{"formula": "freestanding (112)-oriented tetragonal HfO₂ (P42/nmc) thin film with a thickness of 7 cation layers", "case": "indexed on a 3.6 × 3.6 × 5.2 Å cell, bare", "xc": "r2SCAN+rVV10", "remark": "not checked against measurements; the film left that phase as it relaxed, and what it became depends on the search", "CN_eff (cation layer 1 from the higher-E_vac side)": 5.2, "CN_eff (cation layer 2 from the higher-E_vac side)": 5.8, "CN_eff (cation layer 3 from the higher-E_vac side)": 6.6, "CN_eff (cation layer 4 from the higher-E_vac side)": 6.3, "CN_eff (cation layer 5 from the higher-E_vac side)": 6.6, "CN_eff (cation layer 6 from the higher-E_vac side)": 5.8}
{"formula": "freestanding (100)-oriented tetragonal ZrO₂ (P42/nmc) thin film with a thickness of 5 cation layers", "case": "indexed on a 3.6 × 3.6 × 5.2 Å cell, bare", "xc": "r2SCAN+rVV10", "remark": "not checked against measurements", "mean effective coordination number CN_eff for cation plane 1 from the top surface and its counterpart from the bottom surface": 5.7, "mean effective coordination number CN_eff for cation plane 2 from the top surface and its counterpart from the bottom surface": 7.0, "mean effective coordination number CN_eff for cation plane 3 from the top surface and its counterpart from the bottom surface": 6.0}
{"formula": "a free-standing (-111) film of 5 cation layers cut from monoclinic (P21/c) Hf0.5Zr0.5O2", "case": "Hf and Zr in alternate planes, with 2 H2O taken up on each face per 44 Å² cell", "xc": "r2SCAN+rVV10", "remark": "not checked against measurements; sensitive to the arrangement of H", "CN_eff (cation layer 1 from the higher-E_vac side)": 6.5, "CN_eff (cation layer 2 from the higher-E_vac side)": 6.8, "CN_eff (cation layer 3 from the higher-E_vac side)": 6.7, "CN_eff (cation layer 4 from the higher-E_vac side)": 6.8, "CN_eff (cation layer 5 from the higher-E_vac side)": 6.5}
{"formula": "(112̄0) slab in vacuum with 11 cation layers cleaved from bulk wurtzite ZnO (space group P6_3mc)", "case": "bare", "xc": "r2SCAN+rVV10", "remark": "not checked against measurements", "mean effective coordination number CN_eff for cation plane 1 from the top surface and its counterpart from the bottom surface": 3.0, "mean effective coordination number CN_eff for cation plane 2 from the top surface and its counterpart from the bottom surface": 4.0, "mean effective coordination number CN_eff for cation plane 3 from the top surface and its counterpart from the bottom surface": 4.0, "mean effective coordination number CN_eff for cation plane 4 from the top surface and its counterpart from the bottom surface": 4.0, "mean effective coordination number CN_eff for cation plane 5 from the top surface and its counterpart from the bottom surface": 4.0, "mean effective coordination number CN_eff for cation plane 6 from the top surface and its counterpart from the bottom surface": 4.0}
{"formula": "free-standing (110) film of 10 cation layers cut from zinc blende (F-43m) AlN", "case": "indexed on a 4.4 × 4.4 × 4.4 Å cell, 2×2 cell, with 3 H2O taken up on each face per 54 Å² cell", "xc": "r2SCAN+rVV10", "remark": "not checked against measurements", "mean effective coordination number CN_eff for cation plane 1 from the top surface and its counterpart from the bottom surface": 3.9, "mean effective coordination number CN_eff for cation plane 2 from the top surface and its counterpart from the bottom surface": 4.0, "mean effective coordination number CN_eff for cation plane 3 from the top surface and its counterpart from the bottom surface": 4.0, "mean effective coordination number CN_eff for cation plane 4 from the top surface and its counterpart from the bottom surface": 4.0, "mean effective coordination number CN_eff for cation plane 5 from the top surface and its counterpart from the bottom surface": 4.0}
{"formula": "freestanding rutile-type SnO₂ (P42/mnm) nanosheet with (101) faces and a thickness of 6 cation layers", "case": "with 3 HF taken up on each face per 27 Å² cell", "xc": "r2SCAN+rVV10", "remark": "not checked against measurements", "mean effective coordination number CN_eff for cation plane 1 from the top surface and its counterpart from the bottom surface": 5.9, "mean effective coordination number CN_eff for cation plane 2 from the top surface and its counterpart from the bottom surface": 6.0, "mean effective coordination number CN_eff for cation plane 3 from the top surface and its counterpart from the bottom surface": 6.0}
{"formula": "freestanding rutile-type TiO₂ (P42/mnm) nanosheet with (100) faces and a thickness of 10 cation layers", "case": "bare", "xc": "r2SCAN+rVV10", "remark": "not checked against measurements", "CN_eff (cation layer 1 from the higher-E_vac side)": 4.5, "CN_eff (cation layer 2 from the higher-E_vac side)": 5.7, "CN_eff (cation layer 3 from the higher-E_vac side)": 5.9, "CN_eff (cation layer 4 from the higher-E_vac side)": 5.9, "CN_eff (cation layer 5 from the higher-E_vac side)": 6.0, "CN_eff (cation layer 6 from the higher-E_vac side)": 6.0}